{"compound": "monoclinic HfO2(-111) hydroxylated to 2.3 bridged and 2.3 terminal OH groups/nm²", "system": "Cl atom (bonded to Nb; Cl-Nb 2.32 Å; one of 2 alike) of intact adsorbed NbCl5, adsorbate coverage of 0.76 per nm²", "method": "r2SCAN ΔSCF on r2SCAN+rVV10 geometries", "remark": "not checked against measurements; a bond of the surface opens", "ΔBE Cl 2p3/2 vs. gaseous NbCl5 reference averaged over 5 Cl atoms bonded to Nb [eV]": -1.83, "initial-state Cl 2p3/2 core-level shift vs. Cl bonded to Nb in gas-phase NbCl5, averaged over 5 such atoms [eV]": -0.73, "final-state effect on the Cl 2p3/2 BE shift, referenced to Cl bonded to Nb in the gas-phase NbCl5 molecule (average of 5 such atoms) [eV]": -1.10}
{"compound": "initially clean NiSi(010) (Pnma setting, b the shortest axis) after adsorption of 28.3 O/nm²", "system": "surface unit cell of 1.13 nm²", "method": "r2SCAN+rVV10", "remark": "a rebuilt layer, which a real surface needn't reach; r2SCAN+rVV10's magnetism here may be an artefact; the starting surface has a lower form", "mean QTAIM (Bader) atomic charge of added O bonded to 2 Si [e]": -1.67, "mean O-Si bond distance for added O coordinated to 2 Si [Å]": 1.632}
{"compound": "aluminium nitride", "system": "complex formed by S at the N position and Zn at the Al position (S_N–Zn_Al), lowest-energy configuration for each charge state", "method": "HSE", "remark": "not checked against measurements", "P_min (q = 0), lowest principal value of the elastic dipole tensor Pij (P > 0 for expansion) [eV]": 18.6, "second-largest principal component of the elastic dipole tensor for charge state 0 (positive if the defect expands the lattice) [eV]": 20.1, "maximum eigenvalue of the elastic dipole tensor Pij for q = 0 (positive = expansive) [eV]": 20.3}
{"compound": "Zr(NEtMe)4 adsorbed on fluorinated bixbyite Y2O3(111), with 3.1 bridging F per nm²", "system": "coverage 0.52 per nm², intact", "method": "ωB97M-V//r2SCAN+rVV10", "remark": "not checked against measurements", "adsorption energy, negative when adsorption is favourable [eV]": -2.61}
{"compound": "substitutional platinum on an molybdenum site in a-Mo2C", "system": "unweighted average over sites", "method": "RPBE on r2SCAN geometries", "remark": "not checked against measurements; a learned potential made the glass", "E_sub (vs. bulk Pt and bulk Mo) [eV]": 0.27}
{"compound": "bare TiN(100)", "system": "surface Ti atom (bonded to 5 N, and to Cl of the adsorbate; level with the adsorbate-free surface's top heavy atom; one of 3 alike) beside intact adsorbed GaCl3, coverage 0.86 per nm²", "method": "RPBE ΔSCF on r2SCAN+rVV10 geometries", "remark": "its lab check passed, but had no case like this; partly dissociated, with a bond stretched by over 18%; its calibration, in a metal, may not carry over; at best metastable, as a reacted form is lower", "EB(Ti 2p3/2) (EF = 0, calibrated to one experimental line) [eV]": 454.99}
{"compound": "the reaction CO2* → CO* + O* on Ir(211) precovered with 7.3 CO per nm²", "system": "1.09 nm² cell", "method": "rev-vdW-DF2", "remark": "this method missed its lab check on clean surfaces' barriers; the layer has a lower arrangement that the search missed; the barrier may be too high, as the path starts above the reactants' lowest state; counts from the reactant's rearranged layer", "TS energy vs. gas-phase reactant [eV]": 0.54, "transition-state energy relative to that on the clean surface, both referenced to the gas phase [eV]": 0.76}
{"compound": "tetragonal MgZnSe2", "space_group": "P-4m2, #115", "system": "P at the Mg position (P_Mg), ordered alloy", "method": "DD-RSH-CAM", "distance between P and its nearest neighbor Se in the +3 charge state [Å]": 2.23, "off-center distance of the P dopant, charge state +3 [Å]": 0.02, "distance between P and its nearest neighbor Se in the +2 charge state [Å]": 2.35, "off-center distance of the P dopant, charge state +2 [Å]": 0.02, "distance between P and its nearest neighbor Se in the +1 charge state [Å]": 2.45, "off-center distance of the P dopant, charge state +1 [Å]": 0.02}
{"compound": "gaseous MgCp(NHMe)", "system": "name: (cyclopentadienyl)(methylamido)magnesium", "method": "G0W0@ωB97X-D3(BJ)//ωB97X-D3(BJ)", "remark": "not checked against measurements", "BE of occupied level 8 (levels counted from the highest, degeneracies grouped) [eV]": 17.6, "BE of occupied level 9 (levels counted from the highest, degeneracies grouped) [eV]": 18.1, "BE of occupied level 10 (levels counted from the highest, degeneracies grouped) [eV]": 20.6, "BE of occupied level 11 (levels counted from the highest, degeneracies grouped) [eV]": 22.6, "BE of occupied level 12 (levels counted from the highest, degeneracies grouped) [eV]": 25.6, "BE of occupied level 13 (levels counted from the highest, degeneracies grouped) [eV]": 27.1}
{"compound": "Si0.5Ge0.5(100)(2×1) with two F per dimer (one on each atom)", "system": "etch step F2(g) → F (on a further Si) + F (on the site's neighbour Ge and a further Ge), with the surface's Ge-Ge parted (the first reaction of F2 near the Si-Ge back bond of (*Ge)2(*GeF)SiF), at a site with one Si that starts bonded to F at 1.59, Ge at 2.38, Ge at 2.39 and Ge at 2.46 Å, 1.22 nm² cell", "method": "transition-state theory on rev-vdW-DF2//r2SCAN+rVV10", "remark": "r2SCAN+rVV10 missed its lab check on barriers; another bond may react more easily; one random arrangement of the alloy", "common logarithm of the rate in s⁻¹ per empty site for crossing the barrier from the gas at 1 Torr and 25 °C": 4.7, "common logarithm of the rate in s⁻¹ per empty site for crossing the barrier from the gas at 1 Torr and 250 °C": 3.9, "common logarithm of the rate in s⁻¹ per empty site for crossing the barrier from the gas at 1 Torr and 600 °C": 3.7}
{"compound": "near-interface O vacancy in GeO2/Ge(001)", "system": "0.6 Å into the amorphous GeO2 from interface 1, total charge 0, reaction: among the atoms of Ge-Ge + HCl, a step that breaks Ge-Ge and O-H and forms Ge-Cl, Ge-O, Ge-H and Ge-O", "method": "HISS", "remark": "one path at one site in one model; a more direct path may be much lower; may include a change elsewhere in the stack; not checked against measurements", "apparent reaction barrier measured from the isolated neutral site and gaseous HCl [eV]": 1.71}
{"compound": "CO adsorbed on Mo(110) precovered with 2.3 acac per nm²", "system": "1.75 nm² cell, acac: acetylacetonate", "method": "RPBE//rev-vdW-DF2", "remark": "the same calculation in rev-vdW-DF2 missed its lab check on clean surfaces; the layer has a lower arrangement that the search missed; the clean surface's cell may differ in width", "ΔE_ads relative to the clean surface (positive = weaker adsorption) [eV]": 0.05}
{"compound": "Ta substituting for Al at the Σ11 (113)[1-10] symmetric tilt grain boundary in L12 Al3Sc", "system": "0.9 solute atoms per nm²", "method": "LAK + Landauer transport", "remark": "the same calculation in r2SCAN missed its lab check on pure metals' clean boundaries; may not be converged", "increase in resistance-area product over the clean boundary [fΩ m²]": -0.19, "areal resistance [fΩ m²]": 1.59, "average electron reflection coefficient [%]": 47.6, "Landauer conductance per unit cross-sectional area [×10¹⁵ S/m²]": 0.2994}
{"compound": "4H-SiC", "space_group": "P63mc", "system": "Cl on C's site next to Ga on Si's site, 4H polytype, charge +1, spin 1/2, on the hexagonal site of C and the hexagonal site of Si, about Cs symmetry, nucleus: Si with 4 C at 1.89 to 1.91 Å and 1 Si at 2.63 Å, 2.63 Å from the atom with the most spin", "method": "DD-PBE0 on HSE06 geometries", "remark": "the isotropic part lacks core polarization", "²⁹Si Fermi contact term [MHz]": 4.60, "A_dip(²⁹Si) (A∥ = A_iso + 2A_dip) [MHz]": -1.32}
{"compound": "O monovacancy near the interface of Al2O3-capped, In-terminated InP(001)", "system": "0.1 Å into the amorphous Al2O3 from interface 1, the upper cation-terminated (001) face of InP against Al2O3, total charge 0, reaction: the O vacancy + H2 → 2 H on its cations", "method": "RPBE", "remark": "one path at one site in one model; the products have a lower arrangement; not checked against measurements", "reverse barrier [eV]": 0.94, "energy difference between final and initial states, E_f − Ei [eV]": 0.01}
{"compound": "product complex of the vapor-phase ligand redistribution Ti(CH3)3I + Al(CH3)3 → Ti(CH3)4 + Al(CH3)2I", "system": "total electron spin 0", "method": "PW6B95-D3(BJ)//ωB97X-D3(BJ)", "remark": "not checked against measurements", "enthalpy change from the free reactants at 298 K [kJ/mol]": -39.9}